First-principles data

dysprosium chromium boride (DyCrB4) (#55) was studied in PBE, where its volume equals 10 Å³ per atom.
Within PBE, ordered Ga0.5Al0.5As0.5Sb0.5 (#25) is found to have a volume of 27 Å³ per atom.
barium zirconium lead oxide (Ba2ZrPbO6) (#123) (+1.5% (001) biaxial strain) was studied in PBE, where its strain normal to the (001) plane equals -0.812 %.
Within BLYP+D3, Sn2BrI3 (P3m1) is found to have a hole mass (harmonic mean over directions) of 1.209 m_e.
AlCo (Pm-3m) (on the lattice of HfCo) was studied in rev-vdW-DF2, where its calculated band gap equals 0.0 eV.
Within PBE, Zn6S3Se2Te (#156) (remark: doubtful: the gap is so narrow that the bands may be inverted) is found to have a hole mass (harmonic mean over directions) of 0.267 m_e.
Within PBE, TaRhIrCo (Pmmm) is found to have a calculated band gap of 0.0 eV.
B2AsSb (#160) was studied in LDA, where its formation energy equals 0.2 eV per atom.
Within rSCAN, a 2D sheet of tungsten disulphide (uniaxial ε = +1% along the shortest lattice translation) is found to have an ionization energy of 5.9 eV.
gamma-gallium(II) selenide (+2.4% biaxial strain parallel to (0001), zero out-of-plane strain) was studied in rev-vdW-DF2 (remark: without LO-TO splitting), where its highest zone-center phonon equals 286 cm⁻¹. Measurements on unstrained GaSe (γ, R3m) find a highest zone-centre phonon of 307.4 cm⁻¹ (single crystal, 298 K, A1 mode, Raman scattering).
Within LDA, YSbTeSe (#160) is found to have a volume of 28 Å³ per atom.
Within PBE, YFe4Al8 (I4/mmm) is found to have a calculated gap between filled and empty bands at the mesh's k-points, which can be wider than the band gap (0 if under 0.1 eV) of 0.00 eV.
Within rev-vdW-DF2, tungsten hafnium telluride (WHfTe4) (#156) (P = 2 GPa) is found to have a density of states within about 0.2 eV of the Fermi level of 0.354 states/eV per atom.
tetra-auricupride (CuAu) was studied in LDA (remark: doubtful: it includes the strain energy of another functional's geometry), where its energy relative to the P-6m2 structure equals -103.5 meV/atom.
Within PBEsol, ordered Cd0.5Zn0.5WO4 (#3) is found to have a density of 7.938 g/cm³, a mean distance to the nearest neighbour of 1.892 Å, a lattice constant a of 4.834 Å, a lattice constant b of 5.839 Å, a lattice constant c of 4.992 Å and a β of the conventional cell of 91.01 °.
Within PBE, InGaAl2O6 (R3) (remark: doubtful: it includes the strain energy of another functional's geometry) is found to have a formation energy of -2.3 eV per atom.
VReIrPt intermetallic (#25) (-1.5% (001) biaxial strain) was studied in PBE, where its longest distance from Pt to its first shell of neighbours equals 2.809 Å and its strain normal to the (001) plane equals 1.026 %.
palladium nickel telluride (Pd5NiTe6) (#164) was studied in PET-OMat-S (machine-learned potential), where its volume equals 21 Å³ per atom.
Within PBE+D3(BJ), WMo3S6Se2 (Cm) is found to have a calculated smallest direct gap of 1.364 eV.
A 2D sheet of CdSiSeTe2 (in-plane uniaxial ε = +1%, ⊥ shortest lattice translation, other dimensions kept constant) was studied in PBEsol (remark: doubtful), where its work function equals 4.8 eV.
AlNbO4 (P-4m2) was studied in revPBE, where its calculated smallest direct gap equals 2.278 eV.
tetragonal lead titanium oxide (+2% biaxial strain parallel to (001), zero out-of-plane strain) was studied in PBE, where its hole mass (harmonic mean over directions) equals 0.511 m_e.
rubidium hafnium oxide (Rb2Hf2O5) (#123) was studied in PBEsol, where its shear modulus (Hill average) equals 45.35 GPa, its Young's modulus (Hill average) equals 117.5 GPa, its elastic constant C11 equals 188.2 GPa, its elastic constant C12 equals 135.6 GPa and its elastic constant C13 equals 46.92 GPa.
Within PBEsol, BaTeF6 (#43) (+1% strain applied along the [010] axis) is found to have an electron effective mass of 3.50 electron masses.